DFT results

V3Cr2W7 (space group #71), (100) plane strained biaxially by +3.6% by PBEsol -> lowest optical-branch frequency at the BZ center (negative for an imaginary mode) 109.0 cm⁻¹
PbSi5 (space group #12), +2.4% biaxial (001) strain at constant perpendicular cell length by r2SCAN -> lowest optical-branch frequency at the BZ center (negative for an imaginary mode) 43.42 cm⁻¹
AsCl2Br (space group #1), under 4 GPa by rVV10 -> lowest optical-branch frequency at the BZ center (negative for an imaginary mode) 70.20 cm⁻¹
GeSiCSn (space group #115) by r2SCAN -> lowest optical-branch frequency at the BZ center (negative for an imaginary mode) 51.87 cm⁻¹
cubic perovskite SrFeO3 (space group #221) by PBEsol -> lowest optical-branch frequency at the BZ center (negative for an imaginary mode) 165.5 cm⁻¹
ZrSn2S3Se3 (space group #156) by rVV10 -> lowest optical-branch frequency at the BZ center (negative for an imaginary mode) 20.08 cm⁻¹
AgCuIn2Te4 (space group I-4) by HSE06 -> lowest optical-branch frequency at the BZ center (negative for an imaginary mode) 41.53 cm⁻¹
In2SSe2 (space group C2/m) by r2SCAN -> lowest optical-branch frequency at the BZ center (negative for an imaginary mode) 34.97 cm⁻¹, lattice thermal conductivity (κ_xx + κ_yy + κ_zz)/3 at 300 K 0.646 W/mK, average κ_L at 300 K (isotopically pure) 0.647 W/mK
SnGeSi (space group #12), (100) plane strained biaxially by -0.8% by PBEsol -> lowest optical-branch frequency at the BZ center (negative for an imaginary mode) 51.34 cm⁻¹
Hf2Ge (space group #140), (001) plane strained biaxially by -2% by r2SCAN -> lowest optical-branch frequency at the BZ center (negative for an imaginary mode) 96.69 cm⁻¹
Cs3SeO4F (space group #215), using the Cs3TeO4F cell parameters by PBEsol+D4 -> lowest optical-branch frequency at the BZ center (negative for an imaginary mode) 30.98 cm⁻¹
PtNiTe4 (space group #10) by r2SCAN+D3(BJ) -> lowest optical-branch frequency at the BZ center (negative for an imaginary mode) 73.84 cm⁻¹
hexagonal close-packed Ru, -3% strain applied along the [11-20] axis by PET-OMAD-S (machine-learned potential) -> lowest optical-branch frequency at the BZ center (negative for an imaginary mode) 189.7 cm⁻¹
HgZn3STe3 (space group R3m) by SevenNet-l3i5 (machine-learned potential) -> lowest optical-branch frequency at the BZ center (negative for an imaginary mode) 21.34 cm⁻¹
MgLaPt2Al2 (space group #164) by PBEsol -> lowest optical-branch frequency at the BZ center (negative for an imaginary mode) 70.20 cm⁻¹, phonon-limited basal-plane resistivity at 300 K 26.93 uOhm cm, c-axis electron-phonon resistivity at 300 K 56.80 uOhm cm, λ 0.675, 300 K electron mean free path 4.648 nm
ordered InP0.875As0.125 (space group #156) by PBEsol -> lowest optical-branch frequency at the BZ center (negative for an imaginary mode) 25.36 cm⁻¹, lattice thermal conductivity (κ_xx + κ_yy + κ_zz)/3 at 300 K 32.21 W/mK, phonon thermal conductivity perpendicular to the c-axis at 300 K 35.06 W/mK, c-axis lattice thermal conductivity at 300 K 26.49 W/mK, average κ_L at 300 K (isotopically pure) 32.35 W/mK
ordered CuHgGaTe0.5S2.5 (space group #1), using the Cu2Hg2In2TeS5 cell parameters by PBEsol -> lowest optical-branch frequency at the BZ center (negative for an imaginary mode) 32.45 cm⁻¹
Sr2Li2MgO2Se2 (space group #139) by PBEsol -> lowest optical-branch frequency at the BZ center (negative for an imaginary mode) 94.76 cm⁻¹, average ε_∞ 4.849, long-wavelength index of refraction (isotropic average) 2.202, birefringence (n_e − n_o) 0.068
V2IrC (space group #160) by HSE06 -> lowest optical-branch frequency at the BZ center (negative for an imaginary mode) 133.3 cm⁻¹
ordered Cs0.25Rb0.75HSe (space group #1), -3% axial strain along [100] at fixed cross-section by r2SCAN -> lowest optical-branch frequency at the BZ center (negative for an imaginary mode) 25.47 cm⁻¹, average ε_∞ 2.903, long-wavelength index of refraction (isotropic average) 1.704
Cr2Co (space group #227), (111) plane strained biaxially by -1% by HSE06 -> lowest optical-branch frequency at the BZ center (negative for an imaginary mode) -262.9 cm⁻¹
SrPdCl6 (space group #148) by PET-MAD-S 1.6+D3(BJ) (machine-learned potential) -> lowest optical-branch frequency at the BZ center (negative for an imaginary mode) 82.11 cm⁻¹
AlTe (space group #160), under 4 GPa by r2SCAN+D3(BJ) -> lowest optical-branch frequency at the BZ center (negative for an imaginary mode) 53.92 cm⁻¹, lattice thermal conductivity (κ_xx + κ_yy + κ_zz)/3 at 300 K 12.92 W/mK, phonon thermal conductivity perpendicular to the c-axis at 300 K 16.73 W/mK, average κ_L at 300 K (isotopically pure) 14.12 W/mK
CSi9 (space group #160) by PBEsol -> lowest optical-branch frequency at the BZ center (negative for an imaginary mode) 79.58 cm⁻¹